DFT results

the aqueous cleavage of the W-N bond of WO2(OH)-NHWO2OH (a cluster model of the oxidised surface of a nitride of W) by acid hydrolysis with H3O⁺, 3 further explicit waters, etchant at 1 mol/L, hydrolysis by ωB97M-V/SMD//B3LYP-D4 (remark: this method missed its lab check; the metal has fewer neighbors than in many solids, so may react far more easily than its film; the metal may hold too few waters; ωB97M-V's barriers on metals are below measured ones; forms with a further bridge, which can be much lower, were left out) => gas-phase electronic contribution to ΔG‡ at 25 °C 86.0 kJ/mol, implicit solvation contribution to the free energy barrier at 25 °C -42.2 kJ/mol, vibrational zero-point term in the activation Gibbs energy at T = 25 °C -2.0 kJ/mol, finite-temperature enthalpy correction to the Gibbs free energy barrier (without ZPVE) at 25 °C -2.2 kJ/mol, −TΔS contribution to ΔG‡ at 25 °C 3.5 kJ/mol